{"compound": "cuprite (dicopper oxide)", "system": "P_O", "method": "HSE06 hybrid DFT", "remark": "this charge state isn't settled", "minimum P–Cu interatomic distance in charge state +1 [angstrom]": 2.11, "distance of the P atom from the lattice site, charge +1 [angstrom]": 0.18}